Computed values

hexagonal TaB2 (10-11) surface, d_slab = 12.4 Å
functional: DFT (PBEsol)
surface energy: 1.87 J/m2

Ga4CaO7 in C2/c, Zn(Ga) (site 2 of 2), sublattice concentration 1/8
functional: r²SCAN+rVV10
computed widest gap near the Fermi level: 3.108 eV
computed gap between filled and empty levels: 0.091 eV

Al3Rh2Hf3 in P-62m
functional: rMS-RPBEl
density of states within about 0.4 eV of the Fermi level: 0.495 states/eV per atom

ZnMg2O3 in P-3m1, H(i)^0, 24-atom cell, chemical potentials of the pure elements
functional: DFT (PBEsol)
remark: doubtful
formation energy: 2.96 eV

VP4 (001) surface in C2/m, d_slab = 4.9 Å
functional: PBEsol+DMFT
largest lasting moment of a d shell in the paramagnet: 0.325 μB
largest instantaneous moment of a d shell: 1.870 μB
mass enhancement of the quasiparticles: 1.143

U3HfN4 in Pm-3m
functional: DFT (PBEsol)
bulk modulus: 254 GPa

Al8Cu3Ru in Pm-3m
functional: r2SCAN meta-GGA
lattice constant a: 5.778 Å

GaPd2Y (110) surface in Pnma, d_slab = 7.6 Å
functional: DFT-LDA
computed band gap: 0.00 eV